Computed values

formula  case  theory  remark  log10 of the desorption rate constant in s⁻¹ (200 °C)  log10 of the desorption rate constant in s⁻¹ (300 °C)  log10 of the desorption rate constant in s⁻¹ (400 °C)
AlBr3 adsorbed on Al-terminated Al3Ti(110)  -  detailed balance with unit sticking on rev-vdW-DF2  this method missed its lab check on binding energies  -5.9  -2.0  0.7
adsorbed MoF4 on Si-terminated tetragonal MoSi2(112)  -  detailed balance with unit sticking on rev-vdW-DF2  this method missed its lab check on binding energies; some starts fell apart, so it may be short-lived  -12.3  -7.0  -3.2
HCl adsorbed on Si-terminated ZrSi2(021) (axes c < a < b)  -  detailed balance with unit sticking on r²SCAN+rVV10//rev-vdW-DF2  the same calculation in rev-vdW-DF2 missed its lab check on binding energies; some starts fell apart, so it may be short-lived  12.5  12.8  13.0
surface-bound SiO on silicon-terminated Mo5Si3(110)  -  detailed balance with unit sticking on RPBE//rev-vdW-DF2  the same calculation in rev-vdW-DF2 missed its lab check on binding energies  -0.3  2.6  4.7
Ni(dmap)2 adsorbed on Si-terminated NiSi2(111)  dmap: 1-dimethylamino-2-propoxide  detailed balance with unit sticking on optB88-vdW//rev-vdW-DF2  the same calculation in rev-vdW-DF2 missed its lab check on binding energies  1.5  4.4  6.4
adsorbed SiH3F on Si-terminated tetragonal WSi2(112)  -  detailed balance with unit sticking on r²SCAN+rVV10//rev-vdW-DF2  the same calculation in rev-vdW-DF2 missed its lab check on binding energies  12.1  12.4  12.7
adsorbed AlHF2 on W(110)  -  detailed balance with unit sticking on optB88-vdW//rev-vdW-DF2  the same calculation in rev-vdW-DF2 missed its lab check on binding energies  -8.5  -4.1  -1.1
adsorbed HCHO on Hf/N-terminated HfN(100)  -  detailed balance with unit sticking on rev-vdW-DF2  this method missed its lab check on binding energies; the program warned about an electronic state  -7.6  -3.3  -0.4
Mo(C6H6)2 adsorbed on Si-terminated Mo3Si(110)  -  detailed balance with unit sticking on r²SCAN+rVV10//rev-vdW-DF2  the same calculation in rev-vdW-DF2 missed its lab check on binding energies  5.3  7.1  8.4
adsorbed CO2 on Ru(10-15)  -  detailed balance with unit sticking on rev-vdW-DF2  this method missed its lab check on binding energies  3.8  6.0  7.5
adsorbed HCOOH on Mo(321)  -  detailed balance with unit sticking on rev-vdW-DF2  this method missed its lab check on binding energies  -1.1  2.1  4.2
adsorbed CH3CH(CH3)NH2 on Ni/Si-terminated NiSi(111)  -  detailed balance with unit sticking on rev-vdW-DF2  this method missed its lab check on binding energies  1.4  4.1  5.9